First-principles data

DD-PBE0 on HSE06 geometries gives a Cr-on-B substitution in cubic boron nitride (charge -2, spin 5/2, about Td symmetry, nucleus: Cr with 4 N at 1.88 Å, part of the defect and with the most spin) (remark: transition-metal guests' couplings missed their lab check; the orbital term is left out, and may be large) an isotropic component of the chromium-53 hyperfine tensor of 13.8 MHz and an axial part (A∥ − A_iso)/2 of the ⁵³Cr hyperfine tensor of 0.00 MHz.